First-principles data

[the Bethe-Salpeter equation (on r2SCAN's bands)] lead tungsten oxide Pb₂WO₅ (P2₁/c, No. 14), gap: HSE06: lowest singlet exciton binding energy from the Bethe–Salpeter equation = 0.518 eV, energy spacing from the lowest singlet exciton (S1) to the first nondark one = 15 meV
[the Bethe-Salpeter equation (on r2SCAN's bands)] Li6Si2O7 (P-421m): lowest singlet exciton binding energy from the Bethe–Salpeter equation = 1.370 eV, exciton singlet–triplet splitting = 195.6 meV, oscillator strength of the first bright exciton along its strongest polarization direction = 0.196 per nm³, total oscillator strength density of the lowest-lying bright exciton = 0.13 per nm³, energy spacing from the lowest singlet exciton (S1) to the first nondark one = 94 meV, energy of the first bright exciton relative to the lowest singlet exciton = 249 meV
[the Bethe-Salpeter equation (on r2SCAN's bands)] potassium pentafluorotellurate(IV) (Pbcm, No. 57): lowest singlet exciton binding energy from the Bethe–Salpeter equation = 2.462 eV, exciton singlet–triplet splitting = 1311.2 meV, oscillator strength of the first bright exciton along its strongest polarization direction = 2.7 per nm³, total oscillator strength density of the lowest-lying bright exciton = 0.92 per nm³, energy spacing from the lowest singlet exciton (S1) to the first nondark one = 0.000 meV, energy of the first bright exciton relative to the lowest singlet exciton = 0.000 meV
[the Bethe-Salpeter equation (on r2SCAN's bands)] pyrochlore yttrium dititanate (Fd3̄m, No. 227): lowest singlet exciton binding energy from the Bethe–Salpeter equation = 0.415 eV, energy of the first bright exciton relative to the lowest singlet exciton = 0.000 meV, energy spacing from the lowest singlet exciton (S1) to the first nondark one = 0.000 meV, total oscillator strength density of the lowest-lying bright exciton = 6.04 per nm³, oscillator strength of the first bright exciton along its strongest polarization direction = 6.0 per nm³, exciton singlet–triplet splitting = 68.3 meV
[the Bethe-Salpeter equation (on r2SCAN's bands)] monoclinic SrBiO₃: lowest singlet exciton binding energy from the Bethe–Salpeter equation = 0.212 eV, exciton singlet–triplet splitting = 52.7 meV, oscillator strength of the first bright exciton along its strongest polarization direction = 5.0 per nm³, total oscillator strength density of the lowest-lying bright exciton = 1.68 per nm³, energy spacing from the lowest singlet exciton (S1) to the first nondark one = 0.000 meV, energy of the first bright exciton relative to the lowest singlet exciton = 0.000 meV
[the Bethe-Salpeter equation (on r2SCAN's bands)] CaHf(AsO4)2 (C2/m): lowest singlet exciton binding energy from the Bethe–Salpeter equation = 0.886 eV, exciton singlet–triplet splitting = 387.8 meV, oscillator strength of the first bright exciton along its strongest polarization direction = 1.1 per nm³, total oscillator strength density of the lowest-lying bright exciton = 0.36 per nm³, energy spacing from the lowest singlet exciton (S1) to the first nondark one = 0.000 meV, energy of the first bright exciton relative to the lowest singlet exciton = 0.000 meV
[the Bethe-Salpeter equation (on r2SCAN's bands)] rubidium hafnium fluoride RbHfF₅ (P2₁/c, No. 14): lowest singlet exciton binding energy from the Bethe–Salpeter equation = 2.745 eV, exciton singlet–triplet splitting = 111.4 meV, energy spacing from the lowest singlet exciton (S1) to the first nondark one = 357 meV
[the Bethe-Salpeter equation (on r2SCAN's bands)] calcium lead titanium oxide Ca₃PbTi₄O₁₂ (Pm, No. 6): lowest singlet exciton binding energy from the Bethe–Salpeter equation = 0.267 eV, energy spacing from the lowest singlet exciton (S1) to the first nondark one = 94 meV
[the Bethe-Salpeter equation (on r2SCAN's bands)] potassium mercury chloride KHgCl₃ (Pnma, No. 62): lowest singlet exciton binding energy from the Bethe–Salpeter equation = 1.240 eV, exciton singlet–triplet splitting = 563.5 meV, oscillator strength of the first bright exciton along its strongest polarization direction = 1.2 per nm³, total oscillator strength density of the lowest-lying bright exciton = 0.39 per nm³, energy spacing from the lowest singlet exciton (S1) to the first nondark one = 14 meV, energy of the first bright exciton relative to the lowest singlet exciton = 14 meV
[the Bethe-Salpeter equation (on r2SCAN's bands)] CaHBr (P4/nmm): lowest singlet exciton binding energy from the Bethe–Salpeter equation = 0.517 eV, exciton singlet–triplet splitting = 389.6 meV, energy spacing from the lowest singlet exciton (S1) to the first nondark one = 95 meV, energy of the first bright exciton relative to the lowest singlet exciton = 95 meV
[the Bethe-Salpeter equation (on r2SCAN's bands)] Ho₂O₂Se (P3̄m1, No. 164): lowest singlet exciton binding energy from the Bethe–Salpeter equation = 0.204 eV, energy spacing from the lowest singlet exciton (S1) to the first nondark one = 0.000 meV
[the Bethe-Salpeter equation (on r2SCAN's bands)] scandium indium oxide Sc₂In₄O₉ (P3̄c1, No. 165): lowest singlet exciton binding energy from the Bethe–Salpeter equation = 0.238 eV, energy spacing from the lowest singlet exciton (S1) to the first nondark one = 0.000 meV, energy of the first bright exciton relative to the lowest singlet exciton = 126 meV
[the Bethe-Salpeter equation (on r2SCAN's bands)] yttrium bismuth oxide YBiO₃ (R3c, No. 161): lowest singlet exciton binding energy from the Bethe–Salpeter equation = 0.434 eV, exciton singlet–triplet splitting = 183.6 meV, oscillator strength of the first bright exciton along its strongest polarization direction = 8.7 per nm³, total oscillator strength density of the lowest-lying bright exciton = 5.80 per nm³, energy spacing from the lowest singlet exciton (S1) to the first nondark one = 0.000 meV, energy of the first bright exciton relative to the lowest singlet exciton = 0.000 meV
[the Bethe-Salpeter equation (on r2SCAN's bands)] BaSr2Sn3O9 (C2): lowest singlet exciton binding energy from the Bethe–Salpeter equation = 0.244 eV
[the Bethe-Salpeter equation (on r2SCAN's bands)] LiZn2InS4 (I-42m): lowest singlet exciton binding energy from the Bethe–Salpeter equation = 0.123 eV, oscillator strength of the first bright exciton along its strongest polarization direction = 0.59 per nm³, total oscillator strength density of the lowest-lying bright exciton = 0.40 per nm³, energy spacing from the lowest singlet exciton (S1) to the first nondark one = 0.000 meV, energy of the first bright exciton relative to the lowest singlet exciton = 0.000 meV
[the Bethe-Salpeter equation (on r2SCAN's bands)] C₆H₅ON₂Cl (P2₁/c, No. 14): lowest singlet exciton binding energy from the Bethe–Salpeter equation = 2.108 eV, exciton singlet–triplet splitting = 695.0 meV, oscillator strength of the first bright exciton along its strongest polarization direction = 0.9 per nm³, total oscillator strength density of the lowest-lying bright exciton = 0.31 per nm³, energy spacing from the lowest singlet exciton (S1) to the first nondark one = 0.000 meV, energy of the first bright exciton relative to the lowest singlet exciton = 343 meV